Computed values

| Crystal | Space group | System | Method | ΔEf [eV/atom] |
|---|---|---|---|---|
| AuAlSe2 | I-42d | - | DFT (PBE) | -0.48 |
| cubic strontium manganite | - | - | r2SCAN+U | -2.51 |
| MnTa | Pm-3m, #221 | - | DFT (PBE) | -0.24 |
| Be2TaTiB2 | P63/mmc, #194 | - | r2SCAN meta-GGA | -0.67 |
| SrNa4As2 | R-3m, #166 | - | r2SCAN+rVV10 | -0.73 |
| Mg2Al2Se5 | Cc | - | r2SCAN+rVV10 | -1.19 |
| ordered ZnGa0.5Al0.5Te2 | Ama2, #40 | - | r2SCAN meta-GGA | -0.38 |
| Sn3In3Au4 | P-6m2, #187 | - | r2SCAN meta-GGA | -0.21 |
| VCr4 | I4/m | no spin | DFT (PBE) | -0.05 |
| BiIrTe | P213 | - | r2SCAN meta-GGA | -0.29 |
| Hg3S2Cl2 | C2/m, #12 | - | r2SCAN meta-GGA | -0.52 |
| Re2Se3S | P-1 | - | r2SCAN+rVV10 | -0.52 |